First-principles data

Formula; System; Method; Remark; +1/0 CTL referenced to the VBM of amorphous Al2O3 [eV]
interstitial H near the interface of amorphous Al2O3 on amorphous SiO2; 4.9 Å into the amorphous Al2O3 from interface 2, bonded to 1 O at charge +1, bonded to 2 Al at charge -1; TASK; "one site in one model; a metastable level in HSE06; the H stays a proton, with its electrons on the stack's own atoms; the same calculation in HSE06 missed its lab check"; 4.73